{"formula": "bare wurtzite ZnO(10-10)", "case": "recoil ejection of Zn from the surface, 1.34 nm² cell at 0 K, Zn with 3 Zn-O bonds to the surface lying 0.34 Å below the highest atom, kick at 25° from the outward normal and a random open azimuth", "xc": "r²SCAN", "average Zn-O bond length to the surface before the kick [angstrom]": 1.90, "atoms-in-molecules (AIM) charge on the kicked Zn before the impulse [e]": 1.22, "mean Bader charge ⟨q_O⟩ of its bonding partners before the recoil [e]": -1.24}